r2SCAN+SOC + Boltzmann transport with a constant mean free path predicts that gamma-ZrH (P42/mmc) (r2SCAN structure) (remark: not checked against measurements) has a transverse orbital magnetoresistance Δρ/ρ (averaged over three axes, with field times mean free path at 100 T nm) of 1.1 %, a transverse orbital magnetoresistance Δρ/ρ (averaged over three axes, with field times mean free path at 1000 T nm) of 38 %, a longitudinal orbital magnetoresistance Δρ/ρ (averaged over three axes, with field times mean free path at 100 T nm) of 0.19 % and a longitudinal orbital magnetoresistance Δρ/ρ (averaged over three axes, with field times mean free path at 1000 T nm) of 5.5 %.
PBEsol + Boltzmann transport with a constant mean free path predicts that Ta6S (P-1) (r2SCAN structure, axes a < c < b) (remark: not checked against measurements) has a transverse orbital magnetoresistance Δρ/ρ (averaged over three axes, with field times mean free path at 100 T nm) of 4.0 %, a transverse orbital magnetoresistance Δρ/ρ (averaged over three axes, with field times mean free path at 1000 T nm) of 98 %, a longitudinal orbital magnetoresistance Δρ/ρ (averaged over three axes, with field times mean free path at 100 T nm) of 2.3 % and a longitudinal orbital magnetoresistance Δρ/ρ (averaged over three axes, with field times mean free path at 1000 T nm) of 42 %.
LAK + Boltzmann transport with a constant mean free path predicts that YPd (Cmcm) (r2SCAN structure, axes a < c < b) (remark: not checked against measurements) has a transverse orbital magnetoresistance Δρ/ρ (averaged over three axes, with field times mean free path at 100 T nm) of 0.61 %, a transverse orbital magnetoresistance Δρ/ρ (averaged over three axes, with field times mean free path at 1000 T nm) of 23 %, a longitudinal orbital magnetoresistance Δρ/ρ (averaged over three axes, with field times mean free path at 100 T nm) of 0.30 % and a longitudinal orbital magnetoresistance Δρ/ρ (averaged over three axes, with field times mean free path at 1000 T nm) of 12 %.
HSE06 + Boltzmann transport with a constant mean free path predicts that LaIrAs (I41md) (r2SCAN structure) (remark: not checked against measurements) has a transverse orbital magnetoresistance Δρ/ρ (averaged over three axes, with field times mean free path at 100 T nm) of 1.7 %, a transverse orbital magnetoresistance Δρ/ρ (averaged over three axes, with field times mean free path at 1000 T nm) of 42 %, a longitudinal orbital magnetoresistance Δρ/ρ (averaged over three axes, with field times mean free path at 100 T nm) of 0.46 % and a longitudinal orbital magnetoresistance Δρ/ρ (averaged over three axes, with field times mean free path at 1000 T nm) of 8.6 %.
r2SCAN + Boltzmann transport with a constant mean free path gives GeHfMo (#62) (r2SCAN-relaxed structure, b < a < c) (remark: not checked against measurements) a transverse orbital magnetoresistance Δρ/ρ (averaged over three axes, with field times mean free path at 100 T nm) of 2.7 %, a transverse orbital magnetoresistance Δρ/ρ (averaged over three axes, with field times mean free path at 1000 T nm) of 73 %, a longitudinal orbital magnetoresistance Δρ/ρ (averaged over three axes, with field times mean free path at 100 T nm) of 1.1 % and a longitudinal orbital magnetoresistance Δρ/ρ (averaged over three axes, with field times mean free path at 1000 T nm) of 22 %.
r2SCAN+SOC + Boltzmann transport with a constant mean free path gives L12 AuCu3 (#221) (at the r2SCAN equilibrium geometry) (remark: not checked against measurements) a transverse orbital magnetoresistance Δρ/ρ (averaged over three axes, with field times mean free path at 100 T nm) of 2.1 %, a transverse orbital magnetoresistance Δρ/ρ (averaged over three axes, with field times mean free path at 1000 T nm) of 43 %, a longitudinal orbital magnetoresistance Δρ/ρ (averaged over three axes, with field times mean free path at 100 T nm) of 0.43 % and a longitudinal orbital magnetoresistance Δρ/ρ (averaged over three axes, with field times mean free path at 1000 T nm) of 8.7 %.
r2SCAN + Boltzmann transport with a constant mean free path gives SrCa2In2Ge (Cmcm) (r2SCAN structure, axes a < b < c) (remark: not checked against measurements) a transverse orbital magnetoresistance Δρ/ρ (averaged over three axes, with field times mean free path at 100 T nm) of 0.73 %, a transverse orbital magnetoresistance Δρ/ρ (averaged over three axes, with field times mean free path at 1000 T nm) of 30 %, a longitudinal orbital magnetoresistance Δρ/ρ (averaged over three axes, with field times mean free path at 100 T nm) of 0.38 % and a longitudinal orbital magnetoresistance Δρ/ρ (averaged over three axes, with field times mean free path at 1000 T nm) of 15 %.
HSE06 + Boltzmann transport with a constant mean free path predicts that B4C3Ni4Y3 (#139) (at the r2SCAN equilibrium geometry) (remark: not checked against measurements) has a transverse orbital magnetoresistance Δρ/ρ (averaged over three axes, with field times mean free path at 100 T nm) of 3.6 %, a transverse orbital magnetoresistance Δρ/ρ (averaged over three axes, with field times mean free path at 1000 T nm) of 77 %, a longitudinal orbital magnetoresistance Δρ/ρ (averaged over three axes, with field times mean free path at 100 T nm) of 1.8 % and a longitudinal orbital magnetoresistance Δρ/ρ (averaged over three axes, with field times mean free path at 1000 T nm) of 22 %.
HSE06 + Boltzmann transport with a constant mean free path gives Ni3Ti-type Pd3Zr (at the r2SCAN equilibrium geometry) (remark: not checked against measurements) a transverse orbital magnetoresistance Δρ/ρ (averaged over three axes, with field times mean free path at 100 T nm) of 0.77 %, a transverse orbital magnetoresistance Δρ/ρ (averaged over three axes, with field times mean free path at 1000 T nm) of 32 %, a longitudinal orbital magnetoresistance Δρ/ρ (averaged over three axes, with field times mean free path at 100 T nm) of 0.16 % and a longitudinal orbital magnetoresistance Δρ/ρ (averaged over three axes, with field times mean free path at 1000 T nm) of 4.7 %.
PBEsol + Boltzmann transport with a constant mean free path gives B2Ir5Mg2Ti (#127) (at the r2SCAN equilibrium geometry) (remark: not checked against measurements) a transverse orbital magnetoresistance Δρ/ρ (averaged over three axes, with field times mean free path at 100 T nm) of 2.8 %, a transverse orbital magnetoresistance Δρ/ρ (averaged over three axes, with field times mean free path at 1000 T nm) of 58 %, a longitudinal orbital magnetoresistance Δρ/ρ (averaged over three axes, with field times mean free path at 100 T nm) of 1.1 % and a longitudinal orbital magnetoresistance Δρ/ρ (averaged over three axes, with field times mean free path at 1000 T nm) of 20 %.
r2SCAN + Boltzmann transport with a constant mean free path predicts that Be17Zr2 (#166) (at the r2SCAN equilibrium geometry) (remark: not checked against measurements) has a transverse orbital magnetoresistance Δρ/ρ (averaged over three axes, with field times mean free path at 100 T nm) of 3.3 %, a transverse orbital magnetoresistance Δρ/ρ (averaged over three axes, with field times mean free path at 1000 T nm) of 67 %, a longitudinal orbital magnetoresistance Δρ/ρ (averaged over three axes, with field times mean free path at 100 T nm) of 2.0 % and a longitudinal orbital magnetoresistance Δρ/ρ (averaged over three axes, with field times mean free path at 1000 T nm) of 30 %.
PBEsol + Boltzmann transport with a constant mean free path gives CsO6Te2 (#227) (at the r2SCAN equilibrium geometry) (remark: not checked against measurements) a transverse orbital magnetoresistance Δρ/ρ (averaged over three axes, with field times mean free path at 100 T nm) of 8.0 %, a transverse orbital magnetoresistance Δρ/ρ (averaged over three axes, with field times mean free path at 1000 T nm) of 280 %, a longitudinal orbital magnetoresistance Δρ/ρ (averaged over three axes, with field times mean free path at 100 T nm) of 1.1 % and a longitudinal orbital magnetoresistance Δρ/ρ (averaged over three axes, with field times mean free path at 1000 T nm) of 12 %.
PBEsol + Boltzmann transport with a constant mean free path gives AsPd3 (#82) (at the r2SCAN equilibrium geometry) (remark: not checked against measurements) a transverse orbital magnetoresistance Δρ/ρ (averaged over three axes, with field times mean free path at 100 T nm) of 3.1 %, a transverse orbital magnetoresistance Δρ/ρ (averaged over three axes, with field times mean free path at 1000 T nm) of 88 %, a longitudinal orbital magnetoresistance Δρ/ρ (averaged over three axes, with field times mean free path at 100 T nm) of 1.1 % and a longitudinal orbital magnetoresistance Δρ/ρ (averaged over three axes, with field times mean free path at 1000 T nm) of 26 %.
r2SCAN + Boltzmann transport with a constant mean free path predicts that Al5Ba3 (#194) (at the r2SCAN equilibrium geometry) (remark: not checked against measurements) has a transverse orbital magnetoresistance Δρ/ρ (averaged over three axes, with field times mean free path at 100 T nm) of 3.1 %, a transverse orbital magnetoresistance Δρ/ρ (averaged over three axes, with field times mean free path at 1000 T nm) of 49 %, a longitudinal orbital magnetoresistance Δρ/ρ (averaged over three axes, with field times mean free path at 100 T nm) of 1.6 % and a longitudinal orbital magnetoresistance Δρ/ρ (averaged over three axes, with field times mean free path at 1000 T nm) of 20 %.
PBEsol + Boltzmann transport with a constant mean free path gives Lu3NiGa5 (P-62m) (r2SCAN structure) (remark: not checked against measurements) a transverse orbital magnetoresistance Δρ/ρ (averaged over three axes, with field times mean free path at 100 T nm) of 2.3 %, a transverse orbital magnetoresistance Δρ/ρ (averaged over three axes, with field times mean free path at 1000 T nm) of 68 %, a longitudinal orbital magnetoresistance Δρ/ρ (averaged over three axes, with field times mean free path at 100 T nm) of 0.89 % and a longitudinal orbital magnetoresistance Δρ/ρ (averaged over three axes, with field times mean free path at 1000 T nm) of 18 %.
r2SCAN+SOC + Boltzmann transport with a constant mean free path gives CdGe2Y2 (#127) (at the r2SCAN equilibrium geometry) (remark: not checked against measurements) a transverse orbital magnetoresistance Δρ/ρ (averaged over three axes, with field times mean free path at 100 T nm) of 2.5 %, a transverse orbital magnetoresistance Δρ/ρ (averaged over three axes, with field times mean free path at 1000 T nm) of 60 %, a longitudinal orbital magnetoresistance Δρ/ρ (averaged over three axes, with field times mean free path at 100 T nm) of 0.82 % and a longitudinal orbital magnetoresistance Δρ/ρ (averaged over three axes, with field times mean free path at 1000 T nm) of 13 %.